| formula | symmetry | case | method | remark | result |
|---|---|---|---|---|---|
| monoclinic Au-Ag-Cu-In compound AuAgCuIn₃ | C2/m | neutral vacancy on the Cu sublattice (V_Cu), periodic cell with 36 atoms | GGA-PBEsol | - | density of states within about 0.4 eV of the Fermi level 0.345 states/eV per atom |
| tetragonal Hf-Nb-In compound Hf₂Nb₂In | I4/mmm | - | DFT-LDA | - | density of states within about 0.4 eV of the Fermi level 0.907 states/eV per atom |
| TiAgAl3 | R3m | neutral Ti vacancy, 35-atom cell | GGA-PBEsol | - | density of states within about 0.4 eV of the Fermi level 0.536 states/eV per atom |
| rhombohedral Ag-Cu-Al compound Ag₃Cu₂Al₂ | R3m | - | DFT-LDA | - | density of states within about 0.4 eV of the Fermi level 0.288 states/eV per atom |
| tetragonal Cu₃SbSe₄ | I4̄2m | Ga atom occupying a Cu lattice site (Ga_Cu) (site 2 of 2), on 1 of 12 sublattice sites | N12 | - | density of states within about 0.4 eV of the Fermi level 0.400 states/eV per atom |
| tetragonal strontium nickel silicide (SrNi₂Si₂) | I4/mmm | neutral Si-on-Ni antisite defect (Si_Ni), periodic cell with 25 atoms | r2SCAN+rVV10 | - | density of states within about 0.4 eV of the Fermi level 0.500 states/eV per atom |
| tetragonal La-Zn-Sn compound La₅Zn₂Sn | I4/mcm | neutral Sn-on-Zn antisite defect (Sn_Zn), periodic cell with 32 atoms | GGA-PBEsol | - | density of states within about 0.4 eV of the Fermi level 1.209 states/eV per atom |
| tetragonal silver cadmium gallium oxide (AgCd₂GaO₄) | I4̄2m | Cl atom occupying an O lattice site (Cl_O), on 1 of 16 sublattice sites | GGA-PBEsol | - | density of states within about 0.4 eV of the Fermi level 0.053 states/eV per atom |
| Ca3Nb3Ir6AlZn2 | F222 | - | r2SCAN+SOC | - | density of states within about 0.4 eV of the Fermi level 0.559 states/eV per atom; energy of mixing from CaNbIr2Al and CaNbIr2Zn in the I-4m2 structure -4.986 meV/atom |
| tetragonal hafnium palladium silicide (Hf₂PdSi₂) | P4/mbm | Ti atom occupying a Hf lattice site (Ti_Hf), on 1 of 12 sublattice sites | SG4 | - | density of states within about 0.4 eV of the Fermi level 0.365 states/eV per atom |
| orthorhombic niobium tungsten molybdenum telluride (NbW₂MoTe₈) | Pmm2 | - | rev-vdW-DF2 | doubtful: the average over energy may be far from the value at the Fermi level itself, and can even change the other way | density of states within about 0.4 eV of the Fermi level 0.389 states/eV per atom |
| cubic zinc chromium telluride (ZnCr₂Te₄) | Fd3̄m | neutral vacancy on the Te sublattice (V_Te), periodic cell with 28 atoms | r2SCAN+rVV10 | - | density of states within about 0.4 eV of the Fermi level 0.224 states/eV per atom; spin polarisation near the Fermi level 93.44 %; net spin moment of the cell 25.96 μB; largest spin moment on one atom 3.596 μB |
| orthorhombic Y₈Nb₄Ir₁₆GaSi₁₁ | Imm2 | - | r²SCAN | - | density of states within about 0.4 eV of the Fermi level 0.544 states/eV per atom |
| Hf2Nb2CN3 | P4/mmm | Zr substituting for Hf (next to 6 N), 1 in 8 | MS-B86bl | - | density of states within about 0.4 eV of the Fermi level 0.404 states/eV per atom |
| tetragonal La₈Sb₅Te | I4̄ | neutral vacancy on the La sublattice (V_La) (site 1 of 2), periodic cell with 28 atoms | DFT-LDA | - | density of states within about 0.4 eV of the Fermi level 0.933 states/eV per atom |
| AlB2-type ZrB2 | P6/mmm | - | mBEEF | - | density of states within about 0.4 eV of the Fermi level 0.102 states/eV per atom |